{"formula": "Ga7B3", "sg": "C2/m", "xc": "r2SCAN", "volume [Å³/atom]": 16.7}
{"formula": "AlFe2Li", "sg": "I4/mmm", "xc": "r2SCAN", "calculated band gap [eV]": 0.00}
{"formula": "Nb8Mn12Be3Al", "sg": "P2/m", "xc": "r2SCAN", "formation energy [eV/atom]": -0.11}
{"formula": "Zn5La4P", "sg": "Immm", "xc": "r2SCAN", "magnetic moment [μB/atom]": 0.00}
{"formula": "NiBF6", "sg": "P-1", "xc": "r²SCAN+U", "remark": "the magnetic order is undecided", "largest atomic moment [μB]": 1.70, "magnetisation [T]": 0.12, "lead of parallel spins over the best other order [meV per magnetic atom]": 0.0}
{"formula": "Fe3Ni2Li3O8", "sg": "P4332", "xc": "r²SCAN+U", "largest atomic moment [μB]": 3.98, "magnetisation [T]": 1.21, "lead of parallel spins over the best other order [meV per magnetic atom]": -59}
{"formula": "Ta2CoO7", "sg": "P-1", "xc": "r²SCAN+U+rVV10", "density [g/cm³]": 8.26, "energy above competing phases [meV/atom]": 67}
{"formula": "Sn2C", "sg": "P-3m1", "xc": "r2SCAN", "remark": "the magnetic order is undecided", "largest atomic moment [μB]": 0.20, "magnetisation [T]": 0.01, "size of the spin polarisation at Fermi level [%]": 1}
{"formula": "Sc2MgNa2Te5(51-2) surface", "sg": "C2/m", "xc": "r²SCAN+rVV10", "ionization potential [eV]": 5.11}
{"formula": "α-MnTe", "sg": "P63/mmc", "case": "(11-22) surface", "xc": "r²SCAN+rVV10", "remark": "may be polar", "surface energy [J/m2]": 0.89}
{"formula": "LaIn3O6", "sg": "Ia-3", "xc": "r2SCAN", "density [g/cm³]": 6.70, "energy above competing phases [meV/atom]": 112, "cohesive energy [eV/atom]": 5.03}
{"formula": "spinel Cr2CoO4", "sg": "Fd-3m", "experiment": "formation enthalpy -1432.2 kJ/mol (spinel, 298 K)", "xc": "r2SCAN", "formation energy [eV/atom]": -2.13}
{"formula": "NaLi3Sr2S4", "sg": "P4/nmm", "xc": "r²SCAN+rVV10", "formation energy [eV/atom]": -1.85}
{"formula": "Be7C2N2", "sg": "R3m", "xc": "r2SCAN", "volume [Å³/atom]": 6.8}
{"formula": "Mn4NbHf(20-21) surface", "sg": "P63mc", "xc": "PBEsol", "surface energy [J/m2]": 3.13}
{"formula": "La4O5", "sg": "I4/m", "xc": "r2SCAN", "calculated band gap [eV]": 0.00}
{"formula": "Pt2MgP2", "sg": "R-3m", "xc": "the learned potential PET-MAD, at its own relaxed structure and not DFT's", "volume in a learned potential, at its own relaxed structure [Å³ per atom]": 17.21, "formation energy in a learned potential, at its own relaxed structures [eV per atom]": -0.640, "energy above rivals in a learned potential, at its own relaxed structures [meV per atom]": 206}
{"formula": "MoFeO4", "sg": "Cc", "xc": "r²SCAN+U", "volume [Å³/atom]": 11.6}
{"formula": "V2TcCo3Si2", "sg": "Pn-3m", "case": "(111) surface", "xc": "r2SCAN", "surface energy [J/m2]": 2.82}
{"formula": "MnCa2BaPHF4", "sg": "P4/nmm", "xc": "r2SCAN", "magnetic moment [μB/atom]": 0.00}
{"formula": "Gd2MoO5", "sg": "P42/m", "xc": "r2SCAN", "volume [Å³/atom]": 13.8}
{"formula": "NiCu2Na4F10", "sg": "P21", "case": "element: Na", "xc": "r2SCAN", "mean binding energy of the Na [eV]": 5.39, "mean voltage for removing all the Na [V]": 5.39, "swelling with the Na, against the emptied crystal [%]": 36.1, "energy above rivals with all the Na removed [meV per atom]": 53, "energy above rivals once emptied of Na [meV per atom]": 53}
{"formula": "AlCoO3", "sg": "R32", "case": "non-spin-polarized", "xc": "r2SCAN", "volume [Å³/atom]": 8.5}
{"formula": "Mn5SiO12", "sg": "Cmmm", "xc": "r²SCAN+U", "shear modulus [GPa]": 134, "Young's modulus [GPa]": 343}